Computed values

Compound & Symmetry & Functional & Remark & Pugh's ductility index (B/G) & v$_{l}$ [km/s] & S-wave velocity V$_{S}$ [km/s] & Average acoustic velocity [km/s] & θ$_{Debye}$ [K] & Theoretical minimum κ$_{L}$ [W/m-K] \\
\hline
monoclinic Rb$_{3}$LaY$_{2}$Te$_{6}$ & #12 & r2SCAN+rVV10 & - & 1.69 & 3.35 & 1.93 & 2.14 & 190 & 0.35 \\
cubic CaPdCu$_{4}$ & #216 & DFT-r2SCAN & metallic, and in good metals electrons carry most of the heat & 2.44 & 4.77 & 2.45 & 2.75 & 336 & 0.91 \\
Ca3Ge2As4 & P21/c & DFT-r2SCAN & - & 1.41 & 4.84 & 2.92 & 3.23 & 331 & 0.70 \\
orthorhombic ScMn$_{2}$ & #63 & DFT-r2SCAN & metallic, and in good metals electrons carry most of the heat & 1.10 & 5.35 & 3.43 & 3.76 & 438 & 1.0 \\
cubic ZrPd$_{2}$Zn & #225 & DFT-r2SCAN & metallic, and in good metals electrons carry most of the heat & 6.17 & 4.48 & 1.64 & 1.86 & 218 & 0.67 \\
orthorhombic Mg$_{14}$ZnCrO$_{16}$ & #47 & r2SCAN+U & - & 1.39 & 9.14 & 5.53 & 6.12 & 862 & 2.5 \\
cubic PbSn$_{3}$Te$_{4}$ & #221 & r2SCAN+rVV10 & - & 1.56 & 3.50 & 2.06 & 2.28 & 213 & 0.42 \\
triclinic HgIn$_{6}$Te$_{4}$ & #2 & r2SCAN+rVV10 & metallic, and in good metals electrons carry most of the heat & 3.06 & 2.73 & 1.30 & 1.46 & 140 & 0.30 \\
orthorhombic MnTe$_{2}$ & #58 & DFT-r2SCAN & metallic, and in good metals electrons carry most of the heat & 1.74 & 3.38 & 1.93 & 2.14 & 209 & 0.43 \\
hexagonal ScTiC$_{2}$ & #194 & DFT-r2SCAN & metallic, and in good metals electrons carry most of the heat & 1.38 & 9.50 & 5.77 & 6.37 & 844 & 2.3 \\
orthorhombic La$_{2}$GaTe & #63 & r2SCAN+rVV10 & metallic, and in good metals electrons carry most of the heat & 1.83 & 3.93 & 2.21 & 2.46 & 233 & 0.47 \\
orthorhombic ScGaS$_{3}$ & #62 & DFT-r2SCAN & - & 1.78 & 4.63 & 2.63 & 2.92 & 305 & 0.68 \\
tetragonal Ca$_{2}$Au$_{4}$Ga$_{3}$Ge & #115 & DFT-r2SCAN & metallic, and in good metals electrons carry most of the heat & 4.16 & 3.44 & 1.47 & 1.66 & 181 & 0.48 \\
tetragonal MgPdAg$_{2}$ & #123 & DFT-r2SCAN & metallic, and in good metals electrons carry most of the heat & 2.51 & 4.34 & 2.22 & 2.48 & 291 & 0.76 \\
tetragonal Ti$_{2}$PtGa & #123 & DFT-r2SCAN & metallic, and in good metals electrons carry most of the heat & 2.92 & 4.93 & 2.39 & 2.69 & 321 & 0.87 \\
tetragonal ScAuSb$_{2}$ & #129 & DFT-r2SCAN & metallic, and in good metals electrons carry most of the heat & 3.95 & 3.46 & 1.50 & 1.70 & 179 & 0.45 \\